[r²SCAN] GaInAlPSb2 (P21), neutral vacancy on the P sublattice, 24 atoms per supercell: average outward movement of the atoms coordinating the defect site = -0.089 Å, max. displacement of host atoms = 0.899 Å
[HSE] AlYN2(11-20) surface (R3m), 6.8 Å thick: electron affinity (EA) = 1.87 eV
[mBJ] ordered Cs0.5Li0.5AuS (C2/m): orientationally averaged effective hole mass (harmonic average) = 1.481 m_0
[GGA-PBE] AgSnSe2 (R-3m), Pb substituting for Sn, 25% Pb: DOS within ~0.4 eV of EF = 0.329 states/eV per atom
[DFT-LDA] LiAgTa2O6 (R32): electron band mass = 0.61 m_0
[r²SCAN] ordered Si1.5Ge0.5C(100) surface (Imm2), 4.9 Å thick (remark: doubtful: it includes the strain energy of another functional's geometry): E_surf = 1.82 J/m^2
[PBE+D3] Bi3SbSeTe5 (Cm), (010) surface, 6.5 Å film (remark: doubtful: the cell's symmetry or starting geometry may have kept it from a lower structure): valence band maximum below the vacuum level = 4.80 eV
[GGA-PBEsol] hexagonal sodium bismuthide(0001) surface (P63/mmc), 19.3 Å thick: E_vac − EF = 2.86 eV
[r²SCAN+rVV10] wurtzite cadmium oxide(11-20) surface (P63mc), 5.5 Å thick (remark: doubtful: it includes the strain energy of another functional's geometry): E_surf = 1.11 J/m^2 [measured: CdO (Fm-3m): mean surface energy = 0.5 J/m² (rough surface enthalpy from heat of dissolution of powder, heat of solution calorimetry)]
[HSE06@PBE] Sn2SSe (Pmn21), (100) surface, 8.2 Å film: electron affinity (EA) = 3.91 eV
[DFT-LDA] NaBiSe2 (Fd-3m), (001) surface, 6.0 Å film: valence band maximum below the vacuum level = 5.17 eV
[GFN1-xTB (tight binding)] 4H-germanium, neutral Ge vacancy (site 2 of 2), biaxially strained by -3% in the (0001) plane, supercell of 32 atoms, pure-element chemical potentials: defect formation energy = 0.12 eV
[GGA-PBE] Sn2Rh3La3Sb (Amm2): calculated band gap = 0.00 eV
[HSE06@PBE] AlGaO3(0001) surface (R-3), 17.7 Å thick: valence band maximum below the vacuum level = 7.94 eV
[GGA-PBE] fluorite-type cobalt disilicide, neutral H interstitial defect, 24 atoms per supercell: DOS within ~0.4 eV of EF = 0.302 states/eV per atom
[DFT-LDA] Ge2SiN4(010) surface (P21/m), 4.6 Å thick: electron affinity (EA) = 5.71 eV